DFT results

## unmodified ($\bar{1}$11) face of monoclinic-phase HfO$_{2}$, reaction Hf* + 4 CF3COOH(g) → Hf vacancy holding 4 H + Hf(CF3COO)4(g) at a top Hf atom (originally bonded to 6 O), 1.31 nm² supercell
RPBE//r2SCAN+rVV10 results
remark: r2SCAN+rVV10 missed its lab check on which materials etch
overall reaction energy per atom removed: -1.00 eV

## hydroxylated m-HfO$_{2}$($\bar{1}$11) with terminal and bridging OH coverages of 2.3 and 2.3 nm⁻², C atom (in C8H20HfN2; bonded to 2 H, N and C; one of 4 alike) of the adsorbed product of the step O-H* + O-Hf(NEt2)3* → (O)2Hf(NEt2)2* + HNEt2 (earlier: Hf(NEt2)4 binds at O-H and loses NEt2 as HNEt2), adsorbate coverage of 0.76 per nm²
r2SCAN ΔSCF on r2SCAN+rVV10 geometries results
remark: its lab check passed, but had no case like this; the product may have lower forms
C 1s XPS binding energy referred to the vacuum level of the surface before adsorption and calibrated to a single measured peak: 290.11 eV

## gas-phase reaction Al(CH3CH(CH2)CH3)Br2 → AlBr2 + CH3CH(CH2)CH3
a collision-limit estimate on ωB97M(2)//PBE0-D3(BJ) with Lindemann falloff results
remark: not checked against measurements
log10(k$_{max}$ / s⁻¹) at 300 °C in 100 Pa N$_{2}$, with k$_{max}$ an upper bound on the rate constant: -10.7

## quartz (silicon dioxide) (#154), selenium at the oxygen position (Se$_\text{O}$), M$_{tot}$ = 1 μ_B at q = -1, M$_{tot}$ = 0 μ_B at q = -2, metastable state at q = -1
r2SCAN results
remark: one charge is never the lowest (negative U); this method missed its lab check
ε(2−/−) − E$_{v}$: 4.50 eV
E$_{c}$ − ε(2−/−): 2.11 eV

## β-Si3N4(0001) with 6.0 OH and 6.0 NH per nm², ordered monolayer of the aminosilane C15H35NSi (O-H* + R-SiMe2(NMe2) → O-SiMe2R* + HNMe2, R = undecyl), 2 molecules per nm², 1 per cell
rev-vdW-DF2 results
number of gauche dihedrals in the tail chains: 0 per cell
mean number of adsorbate–substrate bonds: 1 per molecule
Si_ads–O_surf bond distance: 1.68 angstrom

## clean Co(0001), Pt atom (in C7H10Pt; bonded to 3 C, and to 3 Co of the surface) of reacted Pt(MeCp)Me3 (split into C7H10Pt (on Co) and 2 × CH3 (on Co)), adsorbate coverage of 1.19 per nm²
RPBE ΔSCF on r2SCAN+rVV10 geometries results
remark: not checked against measurements; other products may be lower; less sure for a transition metal in a compound
core-level Pt 4f7/2 binding-energy shift (relative to Pt bonded to 8 C in gaseous Pt(MeCp)Me3, after adding the adsorbate-free surface's work function): -2.61 eV

## reaction MoCp(CO)2(NO)* → MoCp(CO)2* + NO* on Mo(110) precovered with 4.6 H per nm², supercell area of 1.75 nm²
rev-vdW-DF2 results
remark: this method missed its lab check on clean surfaces' barriers; only an estimate, as no saddle converged
activation energy from the adsorbed reactant: 0.68 eV
E$_{a}$,app (from the gas-phase reactant): -5.41 eV
change in transition-state energy from the clean surface, with both energies relative to the gas: 0.22 eV

## amorphous In-Ga-Zn-O (In:Ga:Zn = 2:3:1), Ga atom (bonded to 5 O; 3.50 Å from the defect) at an O vacancy (charge +2; the missing O was bonded to 2 Ga and 1 Zn; nearest metals Zn at 1.6 Å, Ga at 2.4 Å, Ga at 2.7 Å, Zn at 3.5 Å and Ga at 3.5 Å)
r2SCAN results
remark: not checked against measurements; a learned potential made the glass; without the cell's charged background, about 0.2 eV higher per unit of positive charge; with the core hole its sign may differ
Ga 1s XPS binding energy shift (initial-state approximation) referenced to the mean of all Ga sites in the defect-free film: 0.09 eV
change in the atom's initial-state Ga 1s binding energy on introducing the defect: 0.10 eV

## loss of one Cl from SiCl$_{2}$OC(CH$_{3}$)(CHC(CH$_{3}$)(O))* to form SiClOC(CH$_{3}$)(CHC(CH$_{3}$)(O))* and Cl* on Si-terminated CoSi$_{2}$(111)
optB88-vdW//rev-vdW-DF2 results
remark: not checked against measurements
ΔE$_{rxn}$ (species adsorbed separately): 0.11 eV

## amorphous In-Ga-Zn-O (In:Ga:Zn = 1:2:1), Ga atom (bonded to 5 O; 3.17 Å from the defect) at interstitial H (charge +1; as a hydroxyl; nearest metals Ga at 2.4 Å, Ga at 2.4 Å, Ga at 2.7 Å, Ga at 2.8 Å and Ga at 3.2 Å)
r2SCAN results
remark: such values missed their lab check; a learned potential made the glass; includes a lasting rearrangement of the glass
⁷¹Ga quadrupole coupling constant (C_Q): -14.6 MHz
EFG tensor asymmetry: 0.21

## simulation model 2 of a non-crystalline SiO$_{2}$ layer over non-crystalline InGaZnO$_{4}$, O atom (bonded to 2 Si at 1.67 to 1.73 Å and 1 In at 2.26 Å; 5.1 Å from the defect's centre; 1.8 Å into the amorphous SiO2 from the interface) at an O vacancy (charge 0; 0.4 Å into the amorphous SiO2 from the interface) in a stack
HSE06 results
remark: one small model of the interface; includes a wider rearrangement of the stack
q_O (IAO, ground state): -0.88 e

## amorphous In-Ga-Zn-O (In:Ga:Zn = 3:1:2), O atom (neighbours Zn at 1.90 Å (which has 4 O), Zn at 1.92 Å (4 O), Zn at 1.93 Å (4 O), In at 2.25 Å (5 O); 2.66 Å from the defect) at interstitial H (charge -1; as H on metal; nearest metals In at 1.8 Å, Ga at 2.2 Å, Zn at 2.3 Å, In at 3.1 Å and In at 3.3 Å)
r2SCAN results
remark: such values missed their lab check; a learned potential made the glass; usually not the lowest form at this charge
¹⁷O quadrupolar coupling constant C_Q: 1.50 MHz
EFG tensor asymmetry: 0.30

## amorphous TiO2 with 4.1 OH per nm², reaction MoCl5 → MoCl4* + Cl* at a full inhibitor layer of (dimethylamino)trimethylsilane (bound by SiMe3(NMe2) + H* → SiC3H9* + C2H7N; 3.4 per nm²), less one molecule per cell,, 1.46 nm² cell, gas at 10 Pa
transition-state theory on r2SCAN+rVV10 results
remark: not checked against measurements; from a constrained structure, not a true saddle; one patch of a glass that a learned potential made; with estimated vibrations
log10 of the forward prefactor in s⁻¹ at 400 °C, with the adsorbed state as the initial state: 13.2
common logarithm of the forward reaction rate coefficient (per second, from the adsorbed state) at 400 °C: 11.1

## gaseous fluoromethane (CH3F), F atom (bonded to C), molecule in isolation
r2SCAN ΔSCF on r2SCAN+rVV10 geometries results
F 1s core-electron binding energy (CEBE) relative to vacuum after calibration to a single measured line: 692.85 eV
ΔBE(F 1s) vs. F bonded to H in HF(g): -1.46 eV
initial-state term of ΔE$_{B}$(F 1s) relative to F attached to H in HF gas: -0.36 eV
final-state effect on the F 1s core-electron binding energy shift from F bonded to H in gaseous HF: -1.10 eV

## Si substituting for Co at the coincidence interface of Si-terminated CoSi2(111) with bcc Ta(110), one antisite atom per 1.22 nm², matched at 5:8 surface cells, rotated by 24.7°, Ta strained by 0.5% and -1.5%
r2SCAN results
remark: not checked against measurements; an idealized interface, with no sites tried inside the Ta; the conductor would break within itself first
surface segregation energy E$_{seg}$^surf relative to the antisite in bulk CoSi$_{2}$, antisite on the CoSi$_{2}$ fracture surface (negative if bound): -1.50 eV

## hydrogen interstitial (H_i) in amorphous In$_{2}$O$_{3}$, site mean
DD-PBE0 results
remark: a learned potential made the glass; leaves out levels buried in the valence band, so may be too shallow
Kohn-Sham eigenvalue of the occupied H state minus E$_{CBM}$ (q = -1): -2.17 eV

## isolated neutral N–Cd atom pair, state: lowest found, ratio: interaction energy / unscreened nuclear repulsion energy
scalar-relativistic r2SCAN results
remark: not checked against measurements
Coulomb screening function at an internuclear distance of 1.6 Å: 0.000937
Coulomb screening function at an internuclear distance of 1.8 Å: 0.000333
Coulomb screening function at an internuclear distance of 2 Å: -1.03e-05
Coulomb screening function at an internuclear distance of 2.2 Å: -0.000125

## SiF$_{2}$(a) → SiF(a) + F(a) on the W(110) facet
rev-vdW-DF2 results
remark: this method missed its lab check
activation energy from the adsorbed reactant: 0.18 eV
E$_{a}$,app (from the gas-phase reactant): -2.31 eV

## bare Cu(111), reaction Hf(NMe2)4 → C8H23HfN4* + H* (by C-H scission; Hf(NMe2)4 = tetrakis(dimethylamido)hafnium) at a full inhibitor layer of (dimethylamino)dimethyl(octyl)silane (bound by SiMe2(nOct)(NMe2) → SiC12H28N* + ½ H2; 1.3 per nm²), 1.48 nm² cell, gas at 10 Pa
transition-state theory on rev-vdW-DF2//r2SCAN+rVV10 results
remark: not checked against measurements; an unconfirmed saddle; the inhibitors move aside, over an unknown barrier; with estimated vibrations
Arrhenius activation energy of the reaction from the adsorbed state at 250 °C: 1.32 eV
common logarithm of the forward reaction rate coefficient (per second, from the adsorbed state) at 250 °C: -2.8
log10 of the reactive sticking probability at 250 °C: -17.6

## elementary step CH$_{3}$N(CH)CH$_{2}$CH$_{2}$N(CH$_{3}$)CH$_{3}$* → CH$_{3}$N(C)CH$_{2}$CH$_{2}$N(CH$_{3}$)CH$_{3}$* + H* at the Al/Ni-terminated (110) surface of NiAl
rev-vdW-DF2 results
remark: not checked against measurements
ΔE$_{rxn}$ (species adsorbed separately): -0.06 eV

## SiO$_{2}$/Si$_{0.75}$Ge$_{0.25}$(001) strained to Si, Si dangling bond (backed by two Si and one Ge, a centre of the Pb family) near the interface, 0.9 Å into the Si0.75Ge0.25 from interface 1, total charge 0, reaction: Si• + HF → Si-F + H
r2SCAN+rVV10 + transition-state theory with a kT/h prefactor results
remark: one path at one site in one model; the released atom ends up bonded, not free; not checked against measurements
log10 of the zero-point-energy-corrected forward reaction frequency in Hz (s⁻¹) at 125 °C: -3.0
log10 of the zero-point-energy-corrected forward reaction frequency in Hz (s⁻¹) at 400 °C: 3.7

## Al$_{0.75}$Sc$_{0.25}$N (wurtzite), Ga content 16.7% of cation sites, cell and ions relaxed to zero stress, single Al$_{28}$Sc$_{12}$Ga$_{8}$N$_{48}$ SQS cell
r2SCAN+rVV10 results
average effective coordination number of Al: 4.0
mean interatomic distance from Al to its bonded neighbors: 1.901 angstrom
average effective coordination number of Ga: 4.0
mean interatomic distance from Ga to its bonded neighbors: 1.957 angstrom
average effective coordination number of Sc: 4.0
mean interatomic distance from Sc to its bonded neighbors: 2.073 angstrom

## NiNbP$_{2}$ (#62), relaxed using the r2SCAN functional, b the shortest axis and c the longest
r2SCAN+SOC results
G/A (ballistic) across (001): 0.243 ×10¹⁵ S/m²
G/A (ballistic) across (100): 0.298 ×10¹⁵ S/m²
G/A (ballistic) across (010): 0.282 ×10¹⁵ S/m²
G/A (ballistic) across (110): 0.299 ×10¹⁵ S/m²
G/A (ballistic) across (101): 0.300 ×10¹⁵ S/m²
G/A (ballistic) across (011): 0.279 ×10¹⁵ S/m²

## the gas-phase dissociative electron attachment e⁻ + GeF4(NMe3) → GeF4⁻ + NMe3
B2GP-PLYP-D3(BJ)//ωB97X-D3(BJ) results
remark: not checked against measurements
thermochemical threshold E$_{th}$(0 K): -0.36 eV

## H-terminated Si$_{0.5}$Ge$_{0.5}$(100)-(2×1) (one H per dimer atom), surface Si atom (bonded to 3 Ge, and to Hf of the adsorbate; level with the adsorbate-free surface's top heavy atom) beside the adsorbed product of the step Si-H* + HfCl4 → Si-HfCl3* + HCl, adsorbate coverage of 0.82 per nm²
r2SCAN ΔSCF on r2SCAN+rVV10 geometries results
remark: its lab check passed, but had no case like this; one random arrangement of the alloy; the product may have lower forms
Si 2p3/2 XPS binding energy referred to the vacuum level of the surface before adsorption and calibrated to a single measured peak: 103.66 eV
Si 2p3/2 binding energy shift relative to the substrate peak: -0.30 eV
initial-state Si 2p3/2 chemical shift referenced to the substrate signal: -0.33 eV
Si 2p3/2 final-state shift vs. the substrate line: 0.03 eV

## amorphous InGaZnO4 of low density (4.75 g/cm³), In atom (bonded to 5 O; 2.95 Å from the defect) at interstitial H (charge +1; as a hydroxyl; nearest metals Ga at 2.5 Å, Ga at 2.5 Å, Zn at 2.6 Å, In at 2.9 Å and In at 3.2 Å)
LAK on r2SCAN geometries results
remark: such values missed their lab check, which had only other elements; a learned potential made the glass; the structure isn't a minimum in HSE06
quadrupole coupling constant C_Q of ¹¹⁵In: -222 MHz

## gaseous Zn(NHMe)2⁺, doublet, cation of: bis(methylamido)zinc
ωB97X-D3(BJ) results
zero-point energy: 2.901 eV

## trigonal tellurium (#152), chlorine on a lattice site (Cl$_\text{Te}$)
DD-RSH-CAM results
remark: this method missed its lab check
most positive stable charge: 1 e
lowest charge state that is stable: -1 e

## gas-phase reaction HfF3 → HfF2 + F
a collision-limit estimate on CCSD(T)//PBE0-D3(BJ) with Lindemann falloff results
remark: not checked against measurements
log10(k$_{max}$ / s⁻¹) at 300 °C in 100 Pa N$_{2}$, with k$_{max}$ an upper bound on the rate constant: -43.9

## gas-phase DEA reaction SiHCl$_{2}$Br + e⁻ → SiCl$_{2}$Br⁻ + H
PBE0-D3(BJ)//ωB97X-D3(BJ) results
remark: not checked against measurements
thermochemical threshold E$_{th}$(0 K): 0.76 eV

## bond cleavage in adsorbed MoOBr$_{4}$ yielding MoOBr$_{3}$* + Br* on the Mo/Si termination of tetragonal MoSi$_{2}$(110)
rev-vdW-DF2 results
remark: the barrier may be too low, as DFT didn't follow the whole path
molybdenum-bromine distance in the activated complex (bond being broken): 3.73 angstrom
ν$_{imag}$ of the transition state (magnitude, slab frozen): 40 cm⁻¹
q$_{ads}$(TS), net Bader charge: -1.30 e
zero-point energy correction to the forward activation energy: 0.00 eV

## gaseous CF2Br2⁺, doublet, cation of: dibromodifluoromethane
ωB97X-D3(BJ) results
Hirshfeld atomic charge of C: 0.20 e
Hirshfeld charge per F atom: 0.01 e
Hirshfeld charge per Br atom: 0.38 e
Hirshfeld atomic spin population of carbon: 0.02
per-atom F Hirshfeld spin population: 0.00
per-atom Br Hirshfeld spin population: 0.49